First-principles data

We ran r2SCAN on an O atom (neighbours Ga at 1.75 Å (which has 3 O), In at 2.15 Å (5 O), In at 2.26 Å (7 O); 2.79 Å from the defect) at an O vacancy (charge +2; the missing O was bonded to 2 Ga; nearest metals Ga at 2.2 Å, Ga at 2.7 Å, Ga at 2.9 Å, In at 3.4 Å and In at 3.5 Å) in a-InGaO (In:Ga = 1:2) (remark: such values missed their lab check; a learned potential made the glass) and found that its ¹⁷O C_Q is 6.84 MHz and its EFG asymmetry parameter η is 0.56.
When an O atom (bonded to 3 Ga; 3.39 Å from the defect) at interstitial H (charge -1; as a hydroxyl; nearest metals Ga at 2.4 Å, Ga at 2.5 Å, Ga at 2.7 Å, Ga at 2.7 Å and Ga at 2.8 Å) in glassy Ga$_2$O$_3$ is calculated with LAK on r2SCAN geometries (remark: such values missed their lab check; a learned potential made the glass; metals trap two of the electrons), the ¹⁷O C_Q is 3.71 MHz.
We ran HSE06 on r2SCAN geometries on an O atom (bonded to 1 In and 3 Zn; 3.86 Å from the defect) at interstitial H (charge -1; as a hydroxyl; nearest metals Zn at 2.2 Å, Zn at 2.2 Å, Zn at 2.6 Å, In at 2.7 Å and In at 2.9 Å) in a-InZnO (In:Zn = 1:2) (remark: such values missed their lab check; a learned potential made the glass; it may ionize in a larger cell; metals trap two of the electrons, and in HSE06 such forms are almost never as stable as charge +1) and found that its ¹⁷O C_Q is -1.46 MHz.
We ran HSE06 on r2SCAN geometries on an O atom (bonded to 1 In and 2 Zn; 3.40 Å from the defect) at an O vacancy (charge +2; the missing O was bonded to 2 In and 1 Ga; nearest metals Ga at 2.0 Å, In at 2.2 Å, In at 2.5 Å, Ga at 3.3 Å and Zn at 3.6 Å) in amorphous In-Ga-Zn oxide (In:Ga:Zn = 2:1:2) (remark: such values missed their lab check; a learned potential made the glass; includes a lasting rearrangement of the glass; the sign means little, as η is near 1) and found that its ¹⁷O C_Q is -1.55 MHz.